DFT results

hcp Cu (P63/mmc), neutral N interstitial, under +2% of biaxial strain in the (0001) plane, 36-atom cell by r²SCAN => near-Fermi-level density of states (DOS, window half-width ≈ 0.4 eV) 0.273 states/eV per atom
Ga3AlAsSb3 (P3m1) by LDA (VWN) => near-Fermi-level density of states (DOS, window half-width ≈ 0.4 eV) 0.062 states/eV per atom
PdSe2 (Pa-3) by AM05 => near-Fermi-level density of states (DOS, window half-width ≈ 0.4 eV) 0.567 states/eV per atom
LiMg₃Ag₄ (Im3̄m, No. 229), Al_Li center, 1 in 4 by GGA-PBE => near-Fermi-level density of states (DOS, window half-width ≈ 0.4 eV) 0.305 states/eV per atom
GeSi7C4 (P3m1) by GFN1-xTB (tight binding) => near-Fermi-level density of states (DOS, window half-width ≈ 0.4 eV) 0.136 states/eV per atom
Ti₃AgS₃ (P6₃/mmc, No. 194) by DFT-LDA => near-Fermi-level density of states (DOS, window half-width ≈ 0.4 eV) 0.884 states/eV per atom
ordered Zr₀.₅Ti₀.₅Si (P2₁/m, No. 11), Al_Si center (next to 2 Si, 3 Ti and 4 Zr), 25% Al by DFT-LDA => near-Fermi-level density of states (DOS, window half-width ≈ 0.4 eV) 0.473 states/eV per atom
TiCoNiSi₆ (P3m1, No. 156) by PW91 => near-Fermi-level density of states (DOS, window half-width ≈ 0.4 eV) 0.299 states/eV per atom